Computed values

At the ωB97M-V/SMD//B3LYP-D4 level, the second transition state of F⁻-induced Si-Si bond cleavage in the Si cluster model Si(OH)3-SiH2F in aqueous solution (3 further explicit waters, etchant at 1 mol/L, associative path; at this point: Si-Si breaks and H transfer) shows a WBI of the Si–Si bond to the leaving group of 0.20, a charge of the central Si in Knizia's intrinsic atomic orbital scheme of 1.93 e and a net atomic charge of the leaving Si from IAO population analysis of 0.27 e.
At the ωB97M-V/SMD//B3LYP-D4 level, the second transition state in the aqueous cleavage of the Si-Si bond of SiH2(NH2)-SiH3 (a cluster model of silicon-rich nitride) by OH⁻ (3 further explicit waters, etchant at 1 mol/L, associative path; at this point: Si-Si breaks) shows a WBI of the Si–Si bond to the leaving group of 0.25, a charge of the central Si in Knizia's intrinsic atomic orbital scheme of 1.24 e and a net atomic charge of the leaving Si from IAO population analysis of -0.26 e.